Computed values

Within DFT-PBEsol, BaHfN2O8 (P-3) is found to have a direction-averaged hole mass m$_{h}$ (harmonic mean) of 1.702 m0.

Ag$_{2}$Te$_{2}$S (C2/m) (uniaxially strained by +3% along [010], zero transverse strain) was studied in DFT-PBEsol, where its electronic DOS in a window of about ±0.2 eV centered on the Fermi energy equals 0.452 states/eV per atom, its energy difference ΔE with respect to the unstrained lattice equals 4.579 meV per atom and its σ$_{uniaxial}$ (tensile > 0) equals 1.821 GPa.